At the r2SCAN, for the best-conducting or the mean polarisation level, CsPrCuTe₃ (space group Cmcm, #63) shows an energy of the lowest plasmon for the best-conducting or the mean polarisation of 1.44 eV.
At the r2SCAN, for the best-conducting or the mean polarisation level, Ti₄Ge₂N₇ (space group R3m, #160) (remark: above a zero of ε1 at 0.64 eV that is too damped to count) shows an energy of the lowest plasmon for the best-conducting or the mean polarisation of 13.43 eV.